Cs2LuInCl6 (space group R-3); HSE; calculated band gap 4.2 eV
Ba2Ag9Al8 (space group R-3m); GGA-PBEsol; calculated band gap 0.0 eV